| crystal | symmetry | case | functional | remark | result |
|---|---|---|---|---|---|
| ZnF$_{2}$(110) surface | - | reaction Zn* + 2 F* + 2 N2H4(g) → Zn vacancy + ZnF2(N2H4)2(g) at a top Zn atom (originally bonded to 5 F), 1.65 nm² cell | rev-vdW-DF2//r²SCAN+rVV10 | not checked against measurements | overall reaction energy per atom removed 1.18 eV |
| non-crystalline In-Zn oxide of metal composition In:Zn = 1:1 | - | O atom (bonded to 2 In and 1 Zn; to 3 In and 1 Zn without the defect; 3.60 Å from the defect) at interstitial H (charge -1; as a hydroxyl; nearest metals Zn at 2.4 Å, Zn at 2.5 Å, Zn at 2.6 Å, Zn at 2.8 Å and In at 3.3 Å) | HSE06 on r²SCAN geometries | such values missed their lab check; a learned potential made the glass; it may ionize in a larger cell; metals trap two of the electrons, and in HSE06 such forms are almost never as stable as charge +1; the sign means little, as η is near 1 | quadrupole coupling C_Q of ¹⁷O 3.81 MHz |
| cubic BAs | F-43m | interstitial Fe, charge +1, 3 unpaired electrons | r2SCAN | rough, as its electronic state depends on the k-points | distance from Fe to As (the 4th to 6th nearest As) 2.52 Å; stretching force constant between Fe and As (the 4th to 6th nearest As) 4.6 eV/Å² |
| Ga$_{2}$O$_{3}$ in the amorphous phase | - | O atom (bonded to 3 Ga at 1.85 to 1.89 Å) (the higher in coupling of 2 such), defect-free, quenched sample 8 | LAK on r²SCAN geometries | such values missed their lab check; a learned potential made the glass | quadrupole coupling C_Q of ¹⁷O 5.93 MHz |
| AlN(10$\bar{1}$0) passivated with one NH$_{2}$ group on every outermost Al and one H atom on every outermost N | - | band of the symmetric N-H stretch of hydrogen-bonded NH2 bonded to Al (one mode per cell) at the reacting site before the step N-H* + N-Hf(NH2)3* → (N)2Hf(NH2)2* + NH3 (earlier: HfCl4 binds at N-H and loses Cl as HCl, then NH3 replaces the grafted group's Cl with NH2, releasing HCl (three times)), 0.9 nm² cell | r²SCAN+rVV10 | - | mean length of the stretching bonds 1.018 Å; Cartesian force constant between the bond's two atoms (along the bond) 39.0 eV/Å²; hydrogen-bond length from H to N 2.18 Å |
| interstitial Si near the interface of Si4O5N2 on Si(001) | - | 0.3 Å into the amorphous Si4O5N2 from interface 1, bonded to 1 N + 3 Si at charge +2, bonded to 1 O + 2 Si at charge -2 | HSE06 | one site in one model; includes a wider rearrangement of the stack; the defect moves or rebonds away from this site; a charge may be bound only by the small cell; this method missed its lab check | effective correlation energy U (charge -1) -0.97 eV |
| vacuum-separated Hf$_{0.5}$Zr$_{0.5}$O$_{2}$ ($\bar{1}$11) slab containing 6 cation layers and constructed from the monoclinic structure (space group P21/c) | - | Hf and Zr in alternate planes, bare, doped with 1 Ba for Hf and 1 O vacancy per 44 Å² cell, dopants in the outermost cation layer | one-shot HSE06 on r²SCAN+rVV10 orbitals and geometries | the same calculation in r2SCAN+rVV10 missed its lab check | segregation energy from the film's middle (negative if favorable) -3.121 eV per Ba |
| IGZO (InGaZnO$_{4}$) | P2/m, #10 | N-N pair (N$_{\mathrm{O}}$–N$_{\mathrm{O}}$), Ga and Zn ordered in rows, charge +1, spin 1/2, on the O site with 2 Ga and 2 Zn at a mean 1.99 Å and the O site with 2 Ga and 2 Zn at a mean 1.99 Å, about C2h symmetry, nucleus: Ga with 3 O at 1.80 to 1.87 Å and 1 N at 1.85 Å, 1.85 Å from the atom with the most spin, mean of 2 alike | r²SCAN on HSE06 geometries | - | quadrupole coupling eQVzz/h of ⁶⁹Ga -21.8 MHz; net spin on the atom (in its Voronoi cell) 0.003 electrons |
| SiO2 on Si0.75Ge0.25(001) strained to Si | - | Si atom (bonded to 1 H at 1.47 Å, 2 O at 1.62 to 1.76 Å and 1 Si at 2.31 Å; bonded to the added H; 0.2 Å into the Si0.75Ge0.25 from the interface) at interstitial H (charge +1; 0.4 Å into the amorphous SiO2 from the interface) in a stack | r²SCAN ΔSCF on HSE06 geometries | atoms' shifts narrowly missed their lab check; one small model of the interface; the alloy is an ordered stand-in; includes a wider rearrangement of the stack; the frozen core made Si's shifts 12% too large in test molecules | core-level Si 2p binding-energy shift (relative to the same atom without the defect) 0.59 eV |
| oxygen-deficient ferroelectric o-phase ZrO$_{2}$ (Pca2_1), uncompensated, O-site vacancy fraction 3.12% | - | (111) film at 0% biaxial strain, Zr32O62 cell, uniform polarization reversal with oxygen crossing the cation planes, through Pbcm | r²SCAN+rVV10 | - | mean travel of the anions relative to the cations 0.693 Å; effective charge of an anion over its travel -2.02 e |
| OH-terminated α-cristobalite SiO$_{2}$(101) with 4.9 single Si-OH groups per nm² | - | band of the bend of OH bonded to Hf and Si (the lower in wavenumber of 2 such; one mode per cell) at the reacting site after the step Ta-O-H* + HfCl4 → Ta-O-HfCl3* + HCl (earlier: TaCl5 binds at O-H and loses Cl as HCl, then H2O replaces the grafted group's Cl with OH, releasing HCl (four times)), 1.6 nm² cell | PBEsol | such values missed their lab check in r2SCAN+rVV10; the product may have lower forms; less sure, as it couples to atoms that were held | harmonic wavenumber 577 cm-1 |
| O vacancy close to the interface of a HfO$_{2}$/SiO$_{2}$ gate stack on Si$_{0.5}$Ge$_{0.5}$(001) biaxially strained to match Si | - | 0.3 Å into the Si0.5Ge0.5 from interface 1, the upper (001) face of Si0.5Ge0.5 against SiO2, total charge 0, reaction: Si-Si + H2O → Si-OH + H-Si | RPBE | one path at one site in one model; not checked against measurements | energy of the initial state relative to the neutral site alone and H2O in the gas -0.95 eV; energy of the transition state relative to the neutral site alone and H2O in the gas 2.12 eV; energy of the final state relative to the neutral site alone and H2O in the gas 0.72 eV |